When α-UNa₂O₄ is calculated with DFT-PBEsol (remark: without LO-TO splitting), the top zone-centre optical mode is 747 1/cm.